First-principles data

When tetragonal Ag$_{2}$Cd (#139) ((001) plane strained biaxially by -1.5%) is calculated with DFT (PBEsol), the mean atomic volume is 17.5 Å³/atom.

We ran DFT (PBE) on trigonal InGa$_{2}$Bi$_{3}$ (#156) (under biaxial strain of +2.25% in the (10-10) plane, other dimensions fixed) and found that its nearest-neighbor distance averaged over all atoms is 2.862 angstrom, its shortest Bi–neighbor distance in the first coordination shell is 2.840 angstrom and its maximum first-shell bond length around bismuth is 3.008 angstrom.

We ran PBE+D3(BJ) on S3Cl2 (P21/c) and found that its formation energy per atom is -0.20 eV/atom.

We ran DFT (PBEsol) on tetragonal AlTaO$_{4}$ (#141) and found that its Hill-averaged shear modulus G$_{H}$ is 98.50 GPa, its Young's modulus (Voigt–Reuss–Hill average) is 262.0 GPa, its C$_{11}$ is 486.8 GPa, its C$_{12}$ is 110.4 GPa and its C$_{13}$ is 162.9 GPa.

We ran DFT (r2SCAN) on orthorhombic SnGe$_{2}$SiO$_{8}$ (#71) and found that its mean atomic volume is 9.6 Å³/atom.

When tetragonal MgFe$_{3}$Cr$_{8}$O$_{16}$ (#115) is calculated with PBE+U, the unit-cell parameter a is 6.020 angstrom and the length of lattice vector c is 8.553 angstrom.

When orthorhombic TaNbO$_{5}$ (#26) (-1.5% uniaxial deformation along [010]) is calculated with DFT (PBE), the mean atomic volume is 17.7 Å³/atom.

We ran MACE-MPA-0 (machine-learned potential) on orthorhombic Fe$_{2}$GeO (#65) (remark: doubtful: it relaxed to a cell whose proportions differ from the given one's by over 8%) and found that its mean atomic volume is 15.8 Å³/atom.